DFT results

r²SCAN+rVV10 predicts that monoclinic RbSb₂F₇ in P2₁/c has an electron occupation of the 2p subshell per fluorine atom of 5.6 and a centre of gravity of the occupied F 2p states with respect to the top of the valence band of -3.46 eV. r²SCAN+rVV10 gives Pb6Se5 in C2/m an elastic stiffness C46 of 20.7 GPa. DFT (r2SCAN) predicts that orthorhombic AuScSnS₃ in Cmcm has an electron band mass of 0.41 m_0. r²SCAN+rVV10 predicts that tetragonal MgInGaSe₄ in I-4 has an electric field gradient Vzz at Se of -20.7 ×10²¹ V/m² and an EFG asymmetry parameter η at the Se site of 0.65. DFT (r2SCAN) predicts that tetragonal Ru₄Al₃Si in P4/mmm has a Bader volume averaged over Ru sites of 19.9 Å³, a Bader volume averaged over Al sites of 4.9 Å³ and a Bader volume averaged over Si sites of 9.7 Å³. r²SCAN+U+rVV10 predicts that orthorhombic Rb₂CuMnCl₅ in Cmc2₁ has a magnetic moment at the Mn site of 4.45 Bohr magnetons. DFT (r2SCAN) predicts that trigonal Ba₆PdCu in P-31c has a minimum Ba–Pd interatomic distance of 3.19 angstrom and a minimum Ba–Cu interatomic distance of 3.27 angstrom. DFT (r2SCAN) predicts that rhombohedral Mo₃N₂ in R-3c has an unscreened Drude ħω_p of 4.28 eV, a minimum unscreened plasma energy over polarizations of 3.73 eV, a first (lowest) plasmon energy of 15.21 eV, a solar-weighted absorptance of an optically thick sample of 38 %, a luminous transmittance of a 10 nm thick film of 17 % and a hyperbolic window width of 0.00 eV.